phosphorus segregated at the Mo(110)∥TiN(001) coincidence interface (most stable site, one solute atom per 0.84 nm², matched at 12:10 surface cells, rotated by 26.2°, TiN strained by -1.9% and -4.1%) was studied in r2SCAN (remark: an idealized interface, with no sites tried inside the TiN), where its d_min(P-Mo) at the P solute equals 2.39 angstrom, its d_min(P-Ti) at the P solute equals 2.52 angstrom, its q_Bader of the P solute equals -1.39 e and its V_Vor(P solute) equals 12.2 Å3. Within r2SCAN, P at the Mo(110)/Si-terminated 3C-SiC(111) coincidence interface (most stable site, one solute atom per 0.84 nm², matched at 6:5 surface cells, rotated by 19.5°, SiC strained by 2.3% and 0.2%) (remark: an idealized interface, with no sites tried inside the SiC) is found to have a d_min(P-Mo) at the P solute of 2.33 angstrom, a q_Bader of the P solute of -1.10 e, a m_Hirshfeld of the P solute of 0.00 μB and a V_Vor(P solute) of 14.3 Å3. Within r2SCAN, P on the Si site at the (103)[010] symmetric tilt grain boundary in C11b MoSi2 (most stable site, one solute atom per 0.99 nm²) is found to have a d_min(P-Mo) at the P solute of 2.53 angstrom, a d_min(P-Si) at the P solute of 2.62 angstrom, a q_Bader of the P solute of -0.79 e and a V_Vor(P solute) of 13.6 Å3.